Computed values

According to r²SCAN+rVV10, a free-standing HfO2 slab (parent phase: tetragonal P42/nmc, orientation: (100), cation layers: 8) (indexed using lattice constants 3.6 × 3.6 × 5.2 Å, O-to-N exchange, 1 × (3 O out, 2 N in) per face per lateral cell of 37 Å²) (remark: not checked against measurements; it may have no barrier to the lower form; only metastable) has a mean QTAIM charge of the cations in cation plane 1 from the surface (top and bottom averaged) of 2.47 e, a mean QTAIM charge of the cations in cation plane 2 from the surface (top and bottom averaged) of 2.54 e, a mean QTAIM charge of the cations in cation plane 3 from the surface (top and bottom averaged) of 2.65 e and a mean QTAIM charge of the cations in cation plane 4 from the surface (top and bottom averaged) of 2.67 e.
According to r²SCAN+rVV10, a free-standing ZrO2 slab (parent phase: tetragonal P42/nmc, orientation: (110), cation layers: 7) (bare slab, Miller indices for a 3.6 × 3.6 × 5.2 Å cell) (remark: not checked against measurements; it may have no barrier to the lower form; only metastable) has a mean QTAIM charge of the cations in cation plane 1 from the surface (top and bottom averaged) of 2.61 e, a mean QTAIM charge of the cations in cation plane 2 from the surface (top and bottom averaged) of 2.68 e, a mean QTAIM charge of the cations in cation plane 3 from the surface (top and bottom averaged) of 2.68 e and a mean QTAIM charge of the cations in cation plane 4 from the surface (top and bottom averaged) of 2.68 e.
According to r²SCAN+rVV10, a freestanding (001)-oriented monoclinic Hf0.5Zr0.5O2 (P21/c) thin film with a thickness of 6 cation layers (cations ordered in alternating Hf and Zr planes, 4 H2O per surface, in-plane cell area 27 Å²) (remark: not checked against measurements; some molecules are loosely bound and turn easily; sensitive to the arrangement of H) has an average cation Bader charge in cation layer 1 (counted from the surface with the higher vacuum level) of 2.67 e, an average cation Bader charge in cation layer 2 (counted from the surface with the higher vacuum level) of 2.66 e, an average cation Bader charge in cation layer 3 (counted from the surface with the higher vacuum level) of 2.66 e, an average cation Bader charge in cation layer 4 (counted from the surface with the higher vacuum level) of 2.66 e, an average cation Bader charge in cation layer 5 (counted from the surface with the higher vacuum level) of 2.67 e and an average cation Bader charge in cation layer 6 (counted from the surface with the higher vacuum level) of 2.68 e.
According to r²SCAN+rVV10, I41/amd TiO2 (anatase) as a freestanding (112) slab 6 cation layers thick (εxx = εyy = +2%, clean slab) (remark: not checked against measurements) has a mean QTAIM charge of the cations in cation plane 1 from the surface (top and bottom averaged) of 2.25 e, a mean QTAIM charge of the cations in cation plane 2 from the surface (top and bottom averaged) of 2.36 e and a mean QTAIM charge of the cations in cation plane 3 from the surface (top and bottom averaged) of 2.36 e.
According to r²SCAN+rVV10, the 6-cation-layer free-standing (10-10) slab of hexagonal wurtzite AlN (P63mc) (εxx = εyy = +2%, clean slab) (remark: not checked against measurements) has a mean QTAIM charge of the cations in cation plane 1 from the surface (top and bottom averaged) of 2.39 e, a mean QTAIM charge of the cations in cation plane 2 from the surface (top and bottom averaged) of 2.41 e and a mean QTAIM charge of the cations in cation plane 3 from the surface (top and bottom averaged) of 2.41 e.
At the r²SCAN+rVV10 level, a free-standing (01-11) film of 6 cation layers cut from hexagonal (P-3m1) La2O3 (indexed on a 3.9 × 3.9 × 6.1 Å cell, 2×1 cell, with 5 HF taken up on each face per 55 Å² cell) (remark: not checked against measurements) shows a mean QTAIM charge of the cations in cation plane 1 from the surface (top and bottom averaged) of 2.21 e, a mean QTAIM charge of the cations in cation plane 2 from the surface (top and bottom averaged) of 2.12 e and a mean QTAIM charge of the cations in cation plane 3 from the surface (top and bottom averaged) of 2.09 e.
At the r²SCAN+rVV10 level, a free-standing (100)-cut membrane of rutile-structured SnO2 (P42/mnm) comprising 3 cationic layers (clean surface) (remark: not checked against measurements) shows a mean QTAIM charge of the cations in cation plane 1 from the surface (top and bottom averaged) of 2.45 e and a mean QTAIM charge of the cations in cation plane 2 from the surface (top and bottom averaged) of 2.58 e.
At the r²SCAN+rVV10 level, a freestanding (100)-oriented film of rocksalt GaN (Fm-3m, 6 cation layers thick) (clean surface) (remark: not checked against measurements) shows a mean QTAIM charge of the cations in cation plane 1 from the surface (top and bottom averaged) of 1.67 e, a mean QTAIM charge of the cations in cation plane 2 from the surface (top and bottom averaged) of 1.71 e and a mean QTAIM charge of the cations in cation plane 3 from the surface (top and bottom averaged) of 1.74 e.
At the r²SCAN+rVV10 level, a substrate-free (-201) film of beta-Ga2O3 (C2/m) made up of 6 cationic layers (2×1 slab with H2O adsorbed on both sides, 2 per 45 Å² on each, indexed to a 12.2 × 3.0 × 5.8 Å cell) (remark: not checked against measurements) shows a mean QTAIM charge of the cations in cation plane 1 from the surface (top and bottom averaged) of 1.95 e, a mean QTAIM charge of the cations in cation plane 2 from the surface (top and bottom averaged) of 1.96 e and a mean QTAIM charge of the cations in cation plane 3 from the surface (top and bottom averaged) of 1.95 e.
According to r²SCAN+rVV10, an unsupported monoclinic θ-Al2O3(001) film (C2/m, 6 cation layers) (2×1 slab with HF adsorbed on both sides, 3 per 34 Å² on each, indexed to a 11.8 × 2.9 × 5.6 Å cell) (remark: not checked against measurements) has a mean QTAIM charge of the cations in cation plane 1 from the surface (top and bottom averaged) of 2.51 e, a mean QTAIM charge of the cations in cation plane 2 from the surface (top and bottom averaged) of 2.50 e and a mean QTAIM charge of the cations in cation plane 3 from the surface (top and bottom averaged) of 2.50 e.